Relaxed structures from a DFT study of an adlayer of CH3 on Rh(100)

They can include metastable forms and reference structures, such as a clean host or a free molecule. Learned potentials proposed many of the starting structures, and made any amorphous part.

A slab (C10H30Rh80), relaxed in rev-vdW-DF2 with the first 48 atoms held:
120
Lattice="10.7803 0 0 0 10.7803 0 0 0 25" pbc="T T F"
Rh 0 0 6
Rh 2.695 0 6
Rh 5.39 0 6
Rh 8.085 0 6
Rh 0 2.695 6
Rh 2.695 2.695 6
Rh 5.39 2.695 6
Rh 8.085 2.695 6
Rh 0 5.39 6
Rh 2.695 5.39 6
Rh 5.39 5.39 6
Rh 8.085 5.39 6
Rh 0 8.085 6
Rh 2.695 8.085 6
Rh 5.39 8.085 6
Rh 8.085 8.085 6
Rh 1.347 1.347 7.906
Rh 4.043 1.347 7.906
Rh 6.738 1.347 7.906
Rh 9.433 1.347 7.906
Rh 1.347 4.043 7.906
Rh 4.043 4.043 7.906
Rh 6.738 4.043 7.906
Rh 9.433 4.043 7.906
Rh 1.347 6.738 7.906
Rh 4.043 6.738 7.906
Rh 6.738 6.738 7.906
Rh 9.433 6.738 7.906
Rh 1.347 9.433 7.906
Rh 4.043 9.433 7.906
Rh 6.738 9.433 7.906
Rh 9.433 9.433 7.906
Rh 0 0 9.811
Rh 2.695 0 9.811
Rh 5.39 0 9.811
Rh 8.085 0 9.811
Rh 0 2.695 9.811
Rh 2.695 2.695 9.811
Rh 5.39 2.695 9.811
Rh 8.085 2.695 9.811
Rh 0 5.39 9.811
Rh 2.695 5.39 9.811
Rh 5.39 5.39 9.811
Rh 8.085 5.39 9.811
Rh 0 8.085 9.811
Rh 2.695 8.085 9.811
Rh 5.39 8.085 9.811
Rh 8.085 8.085 9.811
Rh 1.358 1.34 11.718
Rh 9.434 1.346 11.729
Rh 4.053 1.352 11.748
Rh 1.35 4.039 11.72
Rh 9.432 4.033 11.737
Rh 4.039 4.054 11.75
Rh 1.341 6.744 11.721
Rh 4.037 6.733 11.74
Rh 9.427 6.736 11.743
Rh 1.351 9.433 11.71
Rh 4.055 9.429 11.732
Rh 9.424 9.435 11.728
Rh 6.728 1.357 11.757
Rh 6.737 4.047 11.755
Rh 6.75 6.73 11.759
Rh 6.74 9.434 11.758
Rh 0.006 2.684 13.527
Rh -0.001 8.093 13.517
Rh 2.697 10.776 13.52
Rh 2.676 2.679 13.587
Rh 5.357 2.747 13.643
Rh 8.081 2.675 13.584
Rh 0.019 5.392 13.572
Rh 2.692 5.391 13.58
Rh 5.396 5.416 13.591
Rh 8.145 5.351 13.641
Rh 2.676 8.109 13.591
Rh 5.39 8.099 13.589
Rh 8.106 8.099 13.618
Rh 0.023 10.761 13.587
Rh 5.378 10.768 13.62
Rh 8.089 10.77 13.585
C 8.241 1.687 15.42
C 0.976 5.478 15.422
C 5.306 6.425 15.424
H 8.33 0.57 15.525
H 2.101 5.496 15.53
H 5.254 7.545 15.533
C 2.102 2.453 15.576
H 1.012 2.396 15.742
C 5.196 3.165 15.691
C 8.529 5.011 15.678
C 2.531 8.32 15.654
C 8.229 8.332 15.685
C 0.201 10.598 15.652
C 5.293 10.554 15.69
H 9.161 2.083 15.874
H 4.426 3.9 15.935
H 9.247 4.213 15.888
H 4.393 6.055 15.909
H 0.623 6.401 15.903
H 1.255 10.568 15.945
H 4.329 0.178 16.034
H 2.558 1.53 15.963
H 7.359 1.989 15.995
H 0.636 4.59 15.969
H 6.199 6.106 15.973
H 9.23 8.011 16.012
H 1.477 8.336 15.956
H 3.015 9.253 15.972
H 8.056 9.367 16.003
H 5.384 9.509 16.012
H 10.479 9.683 15.989
H 6.116 0.357 16.118
H 10.5 0.69 16.109
H 4.943 2.202 16.149
H 2.505 3.323 16.107
H 6.166 3.523 16.051
H 7.562 4.745 16.125
H 8.896 5.954 16.096
H 3.038 7.468 16.122
H 7.468 7.681 16.13

A slab (C12H36Rh80), relaxed in rev-vdW-DF2 with the first 48 atoms held:
128
Lattice="10.7803 0 0 0 10.7803 0 0 0 25" pbc="T T F"
Rh 0 0 6
Rh 2.695 0 6
Rh 5.39 0 6
Rh 8.085 0 6
Rh 0 2.695 6
Rh 2.695 2.695 6
Rh 5.39 2.695 6
Rh 8.085 2.695 6
Rh 0 5.39 6
Rh 2.695 5.39 6
Rh 5.39 5.39 6
Rh 8.085 5.39 6
Rh 0 8.085 6
Rh 2.695 8.085 6
Rh 5.39 8.085 6
Rh 8.085 8.085 6
Rh 1.347 1.347 7.906
Rh 4.043 1.347 7.906
Rh 6.738 1.347 7.906
Rh 9.433 1.347 7.906
Rh 1.347 4.043 7.906
Rh 4.043 4.043 7.906
Rh 6.738 4.043 7.906
Rh 9.433 4.043 7.906
Rh 1.347 6.738 7.906
Rh 4.043 6.738 7.906
Rh 6.738 6.738 7.906
Rh 9.433 6.738 7.906
Rh 1.347 9.433 7.906
Rh 4.043 9.433 7.906
Rh 6.738 9.433 7.906
Rh 9.433 9.433 7.906
Rh 0 0 9.811
Rh 2.695 0 9.811
Rh 5.39 0 9.811
Rh 8.085 0 9.811
Rh 0 2.695 9.811
Rh 2.695 2.695 9.811
Rh 5.39 2.695 9.811
Rh 8.085 2.695 9.811
Rh 0 5.39 9.811
Rh 2.695 5.39 9.811
Rh 5.39 5.39 9.811
Rh 8.085 5.39 9.811
Rh 0 8.085 9.811
Rh 2.695 8.085 9.811
Rh 5.39 8.085 9.811
Rh 8.085 8.085 9.811
Rh 1.355 1.351 11.74
Rh 4.035 1.35 11.74
Rh 6.745 1.351 11.74
Rh 9.425 1.35 11.74
Rh 1.344 4.045 11.734
Rh 4.047 4.044 11.734
Rh 6.734 4.044 11.734
Rh 9.437 4.044 11.734
Rh 1.34 6.741 11.74
Rh 4.05 6.741 11.74
Rh 6.73 6.741 11.74
Rh 9.44 6.741 11.74
Rh 1.351 9.435 11.734
Rh 4.039 9.434 11.734
Rh 6.742 9.434 11.734
Rh 9.429 9.434 11.734
Rh 0 0.026 13.581
Rh 5.39 0.026 13.581
Rh 0 2.72 13.561
Rh 2.695 2.735 13.618
Rh 5.39 2.72 13.561
Rh 8.085 2.735 13.619
Rh 0 5.367 13.611
Rh 2.695 5.416 13.581
Rh 5.39 5.367 13.611
Rh 8.085 5.416 13.581
Rh 0 8.126 13.618
Rh 2.695 8.111 13.561
Rh 5.39 8.125 13.619
Rh 8.085 8.11 13.561
Rh 2.695 10.757 13.611
Rh 8.085 10.757 13.611
C 0 1.18 15.337
C 5.391 1.18 15.337
C 2.695 6.57 15.337
C 8.085 6.57 15.337
H 0.003 2.313 15.425
H 5.393 2.313 15.425
H 2.692 7.703 15.425
H 8.082 7.703 15.425
C 2.696 3.018 15.688
C 8.086 3.018 15.688
C 0 4.978 15.668
C 5.39 4.978 15.668
C 0 8.408 15.687
C 5.39 8.408 15.688
C 2.696 10.368 15.668
C 8.086 10.368 15.668
H 0.898 0.875 15.871
H 4.492 0.878 15.871
H 6.288 0.874 15.871
H 9.882 0.879 15.871
H 2.693 4.081 15.947
H 8.083 4.081 15.948
H 1.798 6.265 15.871
H 3.594 6.269 15.87
H 7.188 6.264 15.871
H 8.985 6.269 15.87
H 0.003 9.471 15.947
H 5.393 9.471 15.948
H 0.887 4.428 15.978
H 4.5 4.431 15.978
H 6.277 4.428 15.978
H 9.891 4.431 15.978
H 1.809 9.818 15.978
H 3.585 9.821 15.978
H 7.199 9.818 15.978
H 8.976 9.821 15.978
H 2.694 0.579 16.137
H 8.085 0.579 16.137
H 1.807 2.55 16.118
H 3.588 2.555 16.117
H 7.197 2.55 16.118
H 8.978 2.556 16.117
H 0.001 5.969 16.137
H 5.392 5.969 16.137
H 0.889 7.94 16.118
H 4.498 7.946 16.117
H 6.279 7.94 16.118
H 9.888 7.946 16.117

A slab (C12H36Rh80), relaxed in rev-vdW-DF2 with the first 48 atoms held:
128
Lattice="10.7803 0 0 0 10.7803 0 0 0 25" pbc="T T F"
Rh 0 0 6
Rh 2.695 0 6
Rh 5.39 0 6
Rh 8.085 0 6
Rh 0 2.695 6
Rh 2.695 2.695 6
Rh 5.39 2.695 6
Rh 8.085 2.695 6
Rh 0 5.39 6
Rh 2.695 5.39 6
Rh 5.39 5.39 6
Rh 8.085 5.39 6
Rh 0 8.085 6
Rh 2.695 8.085 6
Rh 5.39 8.085 6
Rh 8.085 8.085 6
Rh 1.347 1.347 7.906
Rh 4.043 1.347 7.906
Rh 6.738 1.347 7.906
Rh 9.433 1.347 7.906
Rh 1.347 4.043 7.906
Rh 4.043 4.043 7.906
Rh 6.738 4.043 7.906
Rh 9.433 4.043 7.906
Rh 1.347 6.738 7.906
Rh 4.043 6.738 7.906
Rh 6.738 6.738 7.906
Rh 9.433 6.738 7.906
Rh 1.347 9.433 7.906
Rh 4.043 9.433 7.906
Rh 6.738 9.433 7.906
Rh 9.433 9.433 7.906
Rh 0 0 9.811
Rh 2.695 0 9.811
Rh 5.39 0 9.811
Rh 8.085 0 9.811
Rh 0 2.695 9.811
Rh 2.695 2.695 9.811
Rh 5.39 2.695 9.811
Rh 8.085 2.695 9.811
Rh 0 5.39 9.811
Rh 2.695 5.39 9.811
Rh 5.39 5.39 9.811
Rh 8.085 5.39 9.811
Rh 0 8.085 9.811
Rh 2.695 8.085 9.811
Rh 5.39 8.085 9.811
Rh 8.085 8.085 9.811
Rh 6.748 1.345 11.736
Rh 9.423 1.345 11.736
Rh 1.346 1.355 11.724
Rh 4.045 1.355 11.724
Rh 1.352 4.048 11.749
Rh 4.039 4.048 11.749
Rh 6.729 4.037 11.741
Rh 9.442 4.037 11.741
Rh 6.725 6.731 11.742
Rh 9.447 6.731 11.742
Rh 1.34 9.439 11.723
Rh 4.05 9.439 11.723
Rh 6.748 9.423 11.733
Rh 9.423 9.423 11.733
Rh 1.353 6.748 11.757
Rh 4.038 6.748 11.757
Rh 5.4 0.016 13.569
Rh 10.772 0.016 13.569
Rh 0 2.704 13.565
Rh 2.695 2.682 13.623
Rh 5.391 2.704 13.565
Rh 8.085 2.722 13.618
Rh 0.011 5.36 13.616
Rh 2.696 5.429 13.621
Rh 5.381 5.36 13.616
Rh 8.086 5.406 13.577
Rh -0.001 8.117 13.624
Rh 2.696 8.096 13.566
Rh 5.392 8.117 13.624
Rh 8.085 8.101 13.564
Rh 8.086 10.747 13.611
Rh 2.696 10.778 13.556
C 8.086 6.55 15.333
C 0.039 1.115 15.351
C 5.354 1.114 15.351
H 0.044 2.243 15.445
H 5.349 2.243 15.445
H 8.087 7.682 15.424
C 2.696 9.738 15.368
H 2.696 8.613 15.459
C 2.697 5.933 15.645
C 2.696 2.531 15.704
C 8.087 2.943 15.691
C 5.434 4.922 15.659
C 10.74 4.922 15.659
C 0.006 8.353 15.699
C 5.387 8.353 15.699
C 8.087 10.327 15.664
H 0.949 0.82 15.874
H 4.444 0.819 15.875
H 6.242 0.798 15.897
H 9.932 0.799 15.898
H 6.341 4.399 15.948
H 9.833 4.398 15.948
H 7.188 6.243 15.865
H 8.984 6.243 15.865
H 1.805 6.486 15.922
H 3.588 6.488 15.921
H 1.798 10.04 15.908
H 3.596 10.039 15.907
H 2.697 1.482 16.012
H 8.088 3.999 15.977
H 0.832 4.348 15.962
H 4.562 4.347 15.962
H 0.014 9.411 15.974
H 5.38 9.412 15.974
H 7.198 9.775 15.968
H 8.976 9.776 15.967
H 8.087 0.534 16.139
H 7.194 2.468 16.107
H 8.979 2.467 16.106
H 1.806 3.012 16.116
H 3.587 3.014 16.115
H 0.004 5.903 16.145
H 5.388 5.903 16.145
H 0.902 7.885 16.116
H 4.491 7.886 16.117
H 6.272 7.88 16.129
H 9.901 7.881 16.129
H 2.698 4.965 16.154

A slab (C12H36Rh80), relaxed in rev-vdW-DF2 with the first 48 atoms held:
128
Lattice="10.7803 0 0 0 10.7803 0 0 0 25" pbc="T T F"
Rh 0 0 6
Rh 2.695 0 6
Rh 5.39 0 6
Rh 8.085 0 6
Rh 0 2.695 6
Rh 2.695 2.695 6
Rh 5.39 2.695 6
Rh 8.085 2.695 6
Rh 0 5.39 6
Rh 2.695 5.39 6
Rh 5.39 5.39 6
Rh 8.085 5.39 6
Rh 0 8.085 6
Rh 2.695 8.085 6
Rh 5.39 8.085 6
Rh 8.085 8.085 6
Rh 1.347 1.347 7.906
Rh 4.043 1.347 7.906
Rh 6.738 1.347 7.906
Rh 9.433 1.347 7.906
Rh 1.347 4.043 7.906
Rh 4.043 4.043 7.906
Rh 6.738 4.043 7.906
Rh 9.433 4.043 7.906
Rh 1.347 6.738 7.906
Rh 4.043 6.738 7.906
Rh 6.738 6.738 7.906
Rh 9.433 6.738 7.906
Rh 1.347 9.433 7.906
Rh 4.043 9.433 7.906
Rh 6.738 9.433 7.906
Rh 9.433 9.433 7.906
Rh 0 0 9.811
Rh 2.695 0 9.811
Rh 5.39 0 9.811
Rh 8.085 0 9.811
Rh 0 2.695 9.811
Rh 2.695 2.695 9.811
Rh 5.39 2.695 9.811
Rh 8.085 2.695 9.811
Rh 0 5.39 9.811
Rh 2.695 5.39 9.811
Rh 5.39 5.39 9.811
Rh 8.085 5.39 9.811
Rh 0 8.085 9.811
Rh 2.695 8.085 9.811
Rh 5.39 8.085 9.811
Rh 8.085 8.085 9.811
Rh 4.037 1.346 11.727
Rh 6.752 1.335 11.736
Rh 1.331 1.363 11.739
Rh 9.432 1.352 11.75
Rh 4.042 4.039 11.75
Rh 6.721 4.027 11.739
Rh 9.427 4.044 11.727
Rh 1.362 4.055 11.736
Rh 4.044 6.742 11.75
Rh 6.724 6.726 11.736
Rh 9.439 6.736 11.727
Rh 1.365 6.753 11.739
Rh 1.334 9.445 11.736
Rh 4.049 9.434 11.727
Rh 6.755 9.417 11.739
Rh 9.434 9.429 11.75
Rh 5.401 0.009 13.566
Rh 10.772 0.035 13.617
Rh 0.001 2.693 13.565
Rh 2.689 2.675 13.621
Rh 5.391 2.698 13.566
Rh 8.08 2.715 13.621
Rh 0.011 5.381 13.566
Rh 2.706 5.426 13.617
Rh 5.381 5.355 13.617
Rh 8.076 5.4 13.565
Rh 0.007 8.065 13.622
Rh 2.695 8.083 13.566
Rh 5.397 8.105 13.622
Rh 8.085 8.088 13.566
Rh 8.096 10.745 13.617
Rh 2.686 10.771 13.566
C 10.741 4.286 15.349
C 2.74 9.678 15.349
C 5.35 1.1 15.351
H 5.314 2.229 15.442
H 10.706 3.157 15.439
C 8.13 6.488 15.351
H 8.167 7.616 15.442
H 2.776 8.55 15.44
C 0.043 0.482 15.657
C 2.677 2.481 15.699
C 8.066 2.908 15.699
C 5.432 4.907 15.657
C 2.656 5.873 15.657
C 0.023 7.872 15.699
C 5.414 8.297 15.699
C 8.048 10.297 15.656
H 4.451 0.785 15.88
H 6.248 0.807 15.892
H 0.96 0.992 15.942
H 6.347 4.396 15.942
H 0.858 4.58 15.89
H 9.841 4.6 15.879
H 7.234 6.194 15.895
H 9.031 6.173 15.879
H 1.739 6.381 15.943
H 7.13 9.789 15.941
H 1.844 9.973 15.893
H 3.641 9.993 15.876
H 9.962 1.074 15.962
H 2.727 1.429 15.993
H 8.115 3.959 15.994
H 4.57 4.317 15.961
H 3.516 6.466 15.961
H 10.755 6.82 15.994
H 5.366 9.349 15.994
H 8.908 9.704 15.96
H 8.108 0.495 16.144
H 8.94 2.397 16.114
H 7.159 2.464 16.113
H 1.769 2.924 16.113
H 3.55 2.993 16.113
H 2.717 4.894 16.145
H 5.373 5.886 16.145
H 4.54 7.786 16.115
H 6.322 7.853 16.112
H 0.931 8.316 16.113
H 9.929 8.383 16.115
H 10.763 10.284 16.145

A slab (C12H36Rh80), relaxed in rev-vdW-DF2 with the first 48 atoms held:
128
Lattice="10.7803 0 0 0 10.7803 0 0 0 25" pbc="T T F"
Rh 0 0 6
Rh 2.695 0 6
Rh 5.39 0 6
Rh 8.085 0 6
Rh 0 2.695 6
Rh 2.695 2.695 6
Rh 5.39 2.695 6
Rh 8.085 2.695 6
Rh 0 5.39 6
Rh 2.695 5.39 6
Rh 5.39 5.39 6
Rh 8.085 5.39 6
Rh 0 8.085 6
Rh 2.695 8.085 6
Rh 5.39 8.085 6
Rh 8.085 8.085 6
Rh 1.347 1.347 7.906
Rh 4.043 1.347 7.906
Rh 6.738 1.347 7.906
Rh 9.433 1.347 7.906
Rh 1.347 4.043 7.906
Rh 4.043 4.043 7.906
Rh 6.738 4.043 7.906
Rh 9.433 4.043 7.906
Rh 1.347 6.738 7.906
Rh 4.043 6.738 7.906
Rh 6.738 6.738 7.906
Rh 9.433 6.738 7.906
Rh 1.347 9.433 7.906
Rh 4.043 9.433 7.906
Rh 6.738 9.433 7.906
Rh 9.433 9.433 7.906
Rh 0 0 9.811
Rh 2.695 0 9.811
Rh 5.39 0 9.811
Rh 8.085 0 9.811
Rh 0 2.695 9.811
Rh 2.695 2.695 9.811
Rh 5.39 2.695 9.811
Rh 8.085 2.695 9.811
Rh 0 5.39 9.811
Rh 2.695 5.39 9.811
Rh 5.39 5.39 9.811
Rh 8.085 5.39 9.811
Rh 0 8.085 9.811
Rh 2.695 8.085 9.811
Rh 5.39 8.085 9.811
Rh 8.085 8.085 9.811
Rh 1.34 1.35 11.741
Rh 4.051 1.35 11.74
Rh 6.73 1.35 11.741
Rh 9.441 1.35 11.741
Rh 1.352 4.044 11.734
Rh 4.038 4.044 11.734
Rh 6.742 4.044 11.734
Rh 9.429 4.044 11.734
Rh 1.355 6.74 11.74
Rh 4.035 6.74 11.74
Rh 6.745 6.739 11.74
Rh 9.426 6.74 11.74
Rh 1.344 9.434 11.734
Rh 4.046 9.434 11.734
Rh 6.734 9.434 11.734
Rh 9.436 9.434 11.734
Rh 2.695 0.025 13.581
Rh 8.085 0.026 13.582
Rh 0 2.734 13.62
Rh 2.695 2.72 13.561
Rh 5.39 2.734 13.62
Rh 8.085 2.72 13.561
Rh 0 5.415 13.581
Rh 2.695 5.366 13.61
Rh 5.39 5.415 13.581
Rh 8.085 5.366 13.611
Rh 0 8.109 13.561
Rh 2.695 8.126 13.618
Rh 5.39 8.109 13.561
Rh 8.085 8.125 13.617
Rh 0 10.757 13.611
Rh 5.39 10.756 13.611
C 2.695 1.177 15.337
C 8.085 1.178 15.339
C 0.001 6.567 15.338
C 5.391 6.567 15.337
H 2.698 2.31 15.424
H 8.09 2.31 15.428
H 5.385 7.7 15.425
H 10.779 7.7 15.425
C 0.001 3.015 15.689
C 5.391 3.015 15.69
C 2.695 4.974 15.666
C 8.085 4.975 15.668
C 2.695 8.405 15.688
C 8.085 8.409 15.685
C 0.002 10.365 15.667
C 5.39 10.365 15.667
H 1.796 0.875 15.871
H 3.593 0.872 15.871
H 7.186 0.876 15.872
H 8.982 0.87 15.872
H 0.899 6.264 15.871
H 4.495 6.259 15.871
H 6.291 6.267 15.87
H 9.883 6.261 15.871
H 2.699 9.467 15.949
H 8.089 9.472 15.941
H -0.001 4.077 15.951
H 5.387 4.078 15.951
H 1.805 4.428 15.974
H 3.581 4.422 15.975
H 7.195 4.43 15.977
H 8.972 4.425 15.978
H 0.893 9.819 15.976
H 4.502 9.816 15.978
H 6.279 9.817 15.975
H 9.896 9.813 15.976
H -0.001 0.575 16.137
H 5.39 0.576 16.137
H 4.502 2.546 16.119
H 9.892 2.547 16.119
H 0.892 2.55 16.118
H 6.282 2.552 16.119
H 2.698 5.965 16.136
H 8.088 5.966 16.138
H 1.803 7.942 16.117
H 3.584 7.936 16.118
H 7.192 7.948 16.114
H 8.974 7.94 16.115

A slab (C13H39Rh80), relaxed in rev-vdW-DF2 with the first 48 atoms held:
132
Lattice="10.7803 0 0 0 10.7803 0 0 0 25" pbc="T T F"
Rh 0 0 6
Rh 2.695 0 6
Rh 5.39 0 6
Rh 8.085 0 6
Rh 0 2.695 6
Rh 2.695 2.695 6
Rh 5.39 2.695 6
Rh 8.085 2.695 6
Rh 0 5.39 6
Rh 2.695 5.39 6
Rh 5.39 5.39 6
Rh 8.085 5.39 6
Rh 0 8.085 6
Rh 2.695 8.085 6
Rh 5.39 8.085 6
Rh 8.085 8.085 6
Rh 1.347 1.347 7.906
Rh 4.043 1.347 7.906
Rh 6.738 1.347 7.906
Rh 9.433 1.347 7.906
Rh 1.347 4.043 7.906
Rh 4.043 4.043 7.906
Rh 6.738 4.043 7.906
Rh 9.433 4.043 7.906
Rh 1.347 6.738 7.906
Rh 4.043 6.738 7.906
Rh 6.738 6.738 7.906
Rh 9.433 6.738 7.906
Rh 1.347 9.433 7.906
Rh 4.043 9.433 7.906
Rh 6.738 9.433 7.906
Rh 9.433 9.433 7.906
Rh 0 0 9.811
Rh 2.695 0 9.811
Rh 5.39 0 9.811
Rh 8.085 0 9.811
Rh 0 2.695 9.811
Rh 2.695 2.695 9.811
Rh 5.39 2.695 9.811
Rh 8.085 2.695 9.811
Rh 0 5.39 9.811
Rh 2.695 5.39 9.811
Rh 5.39 5.39 9.811
Rh 8.085 5.39 9.811
Rh 0 8.085 9.811
Rh 2.695 8.085 9.811
Rh 5.39 8.085 9.811
Rh 8.085 8.085 9.811
Rh 4.039 1.339 11.733
Rh 6.748 1.345 11.734
Rh 1.355 1.352 11.744
Rh 9.429 1.355 11.746
Rh 1.345 4.036 11.734
Rh 4.039 4.035 11.731
Rh 6.752 4.044 11.729
Rh 9.442 4.04 11.734
Rh 1.343 6.738 11.735
Rh 4.034 6.739 11.733
Rh 9.433 6.746 11.735
Rh 6.738 6.752 11.733
Rh 1.354 9.424 11.742
Rh 4.035 9.437 11.735
Rh 6.742 9.445 11.735
Rh 9.423 9.427 11.746
Rh 0 0 13.511
Rh 5.395 2.717 13.53
Rh 8.057 5.396 13.544
Rh 5.393 8.067 13.538
Rh 8.109 0.015 13.613
Rh 0.014 2.674 13.602
Rh 2.726 2.707 13.641
Rh 8.08 2.73 13.645
Rh 2.717 5.384 13.551
Rh 5.388 5.378 13.58
Rh 2.71 8.057 13.647
Rh 10.776 8.109 13.591
Rh 2.668 10.771 13.602
Rh 5.389 0.002 13.686
Rh 10.777 5.391 13.679
Rh 8.056 8.084 13.658
C 5.43 1.271 15.338
H 5.514 2.404 15.34
C 9.511 5.493 15.333
H 8.375 5.591 15.347
C 5.332 9.531 15.348
C 1.247 5.362 15.353
H 2.382 5.367 15.393
H 5.227 8.403 15.355
C 0.116 2.307 15.641
C 10.742 8.585 15.611
C 2.236 10.681 15.632
C 8.463 0.123 15.66
C 3.095 2.966 15.697
C 7.845 3.119 15.701
C 5.36 5.24 15.664
C 3.101 7.687 15.688
C 7.686 7.867 15.723
H 9.832 6.396 15.846
H 3.95 7.026 15.834
H 0.134 9.65 15.782
H 1.417 0.558 15.909
H 6.315 0.973 15.892
H 4.54 1.086 15.93
H 10.355 1.401 15.919
H 4.072 3.38 15.918
H 7.478 4.118 15.915
H 0.962 4.459 15.885
H 0.959 6.234 15.936
H 6.68 7.514 15.935
H 1.98 9.672 15.919
H 6.225 9.706 15.937
H 4.455 9.844 15.906
H 8.678 1.139 15.96
H 1.144 2.22 15.959
H 5.727 4.267 15.994
H 9.696 4.623 15.958
H 4.341 5.359 16.04
H 9.779 8.319 16.034
H 9.277 10.249 15.961
H 3.007 1.978 16.142
H 6.005 6.011 16.096
H 0.759 8.036 16.113
H 3.135 0.204 16.178
H 7.17 2.405 16.163
H 8.822 2.995 16.157
H 10.461 3.162 16.164
H 2.356 3.614 16.154
H 2.238 7.241 16.172
H 8.371 7.176 16.206
H 3.309 8.628 16.183
H 7.826 8.846 16.169
H 7.556 10.589 16.181

A slab (C13H39Rh80), relaxed in rev-vdW-DF2 with the first 48 atoms held:
132
Lattice="10.7803 0 0 0 10.7803 0 0 0 25" pbc="T T F"
Rh 0 0 6
Rh 2.695 0 6
Rh 5.39 0 6
Rh 8.085 0 6
Rh 0 2.695 6
Rh 2.695 2.695 6
Rh 5.39 2.695 6
Rh 8.085 2.695 6
Rh 0 5.39 6
Rh 2.695 5.39 6
Rh 5.39 5.39 6
Rh 8.085 5.39 6
Rh 0 8.085 6
Rh 2.695 8.085 6
Rh 5.39 8.085 6
Rh 8.085 8.085 6
Rh 1.347 1.347 7.906
Rh 4.043 1.347 7.906
Rh 6.738 1.347 7.906
Rh 9.433 1.347 7.906
Rh 1.347 4.043 7.906
Rh 4.043 4.043 7.906
Rh 6.738 4.043 7.906
Rh 9.433 4.043 7.906
Rh 1.347 6.738 7.906
Rh 4.043 6.738 7.906
Rh 6.738 6.738 7.906
Rh 9.433 6.738 7.906
Rh 1.347 9.433 7.906
Rh 4.043 9.433 7.906
Rh 6.738 9.433 7.906
Rh 9.433 9.433 7.906
Rh 0 0 9.811
Rh 2.695 0 9.811
Rh 5.39 0 9.811
Rh 8.085 0 9.811
Rh 0 2.695 9.811
Rh 2.695 2.695 9.811
Rh 5.39 2.695 9.811
Rh 8.085 2.695 9.811
Rh 0 5.39 9.811
Rh 2.695 5.39 9.811
Rh 5.39 5.39 9.811
Rh 8.085 5.39 9.811
Rh 0 8.085 9.811
Rh 2.695 8.085 9.811
Rh 5.39 8.085 9.811
Rh 8.085 8.085 9.811
Rh 4.04 1.349 11.73
Rh 6.743 1.339 11.74
Rh 1.358 1.357 11.733
Rh 1.341 4.034 11.725
Rh 4.037 4.04 11.731
Rh 9.42 4.028 11.738
Rh 1.341 6.746 11.725
Rh 4.037 6.739 11.732
Rh 9.42 6.752 11.738
Rh 1.358 9.423 11.733
Rh 4.04 9.431 11.73
Rh 6.743 9.442 11.74
Rh 9.439 1.344 11.752
Rh 6.735 4.033 11.752
Rh 6.735 6.747 11.752
Rh 9.439 9.436 11.752
Rh 5.394 2.711 13.545
Rh 0.005 5.39 13.527
Rh 2.712 5.39 13.544
Rh 5.394 8.07 13.545
Rh 0.006 0 13.554
Rh 2.679 -0.001 13.55
Rh 8.105 -0.001 13.614
Rh 0.004 2.68 13.617
Rh 8.062 2.696 13.622
Rh 5.385 5.39 13.591
Rh 8.135 5.39 13.601
Rh 0.004 8.099 13.618
Rh 8.062 8.083 13.62
Rh 5.373 0.001 13.703
Rh 2.695 2.73 13.652
Rh 2.694 8.049 13.653
C 0.999 5.388 15.319
C 5.12 1.24 15.36
H 5.205 2.368 15.377
H 2.119 5.388 15.391
H 5.189 8.417 15.377
C 5.111 9.546 15.361
C 1.684 10.774 15.364
H 0.566 0.004 15.459
C 8.752 5.387 15.592
C 10.769 2.426 15.686
C 7.65 2.807 15.659
C 2.984 3.098 15.718
C 5.215 5.385 15.665
C 2.988 7.674 15.717
C 7.638 7.963 15.655
C 10.766 8.346 15.687
C 8.359 10.771 15.67
H 4.134 1.022 15.76
H 0.673 4.493 15.837
H 9.326 4.506 15.839
H 0.672 6.282 15.84
H 9.322 6.27 15.843
H 4.124 9.768 15.755
H 2.004 0.882 15.9
H 3.957 3.528 15.93
H 7.042 3.673 15.891
H 7.038 7.091 15.882
H 3.959 7.238 15.926
H 1.989 9.874 15.889
H 8.88 0.876 16.009
H 10.259 1.512 15.98
H 7.159 1.907 15.986
H 4.162 5.381 15.954
H 7.139 8.857 15.984
H 10.271 9.267 15.985
H 8.875 9.88 16.002
H 5.869 0.946 16.097
H 1.003 2.381 16.058
H 2.232 3.757 16.137
H 5.69 4.496 16.091
H 7.804 5.383 16.138
H 5.685 6.274 16.095
H 2.235 7.016 16.137
H 1 8.373 16.062
H 5.858 9.837 16.102
H 7.36 10.772 16.113
H 8.604 2.882 16.169
H 10.266 3.271 16.157
H 10.25 7.506 16.154
H 8.592 7.895 16.168
H 2.925 2.147 16.252
H 2.934 8.624 16.254
